Calculated properties

compound; system; functional; remark; result
clean Ga-adatom GaN(0001̄)-(2×2) surface; neutral P atom on N's site, 1.05 nm² slab cell; HSE06-D3(BJ)//r2SCAN+rVV10; r2SCAN+rVV10 missed its lab check; "adatom-bearing-site surface segregation energy relative to the fifth atomic layer (negative if favorable) -1.77 eV; surface segregation energy from the fifth atomic layer to a threefold site (negative if favourable) -1.50 eV; segregation energy, E(atomic layer 3) − E(atomic layer 5) -1.35 eV"
sapphire (Al₂O₃); F_O-Mg_Al, charge -1, spin 1/2, about C1 symmetry, nucleus: O with 4 Al at 1.85 to 1.98 Å, 1.87 Å from the atom with the most spin; r2SCAN on HSE06 geometries; "this charge is never the stable one; in a test radical the isotropic part was over 25% off the all-electron value"; "a_iso(¹⁷O) -99.5 MHz; anisotropic ¹⁷O hyperfine coupling constant b (A∥ = a + 2b) -5.11 MHz"